GGA-PBEsol gives $\mathrm{F_{C}}$ in 4H-SiC (4H polytype, hexagonal (h) C site, neutral, 1 unpaired electron, F relaxed off the site) (remark: from a small supercell, whose images affect the defect strongly) a distance from F to Si (the nearest Si among the neighbors of F and of its starting site) of 1.72 Å, a distance from F to Si (the 2nd nearest Si among the neighbors of F and of its starting site) of 2.05 Å and a distance from F to Si (the 3rd to 4th nearest Si among the neighbors of F and of its starting site) of 2.46 Å.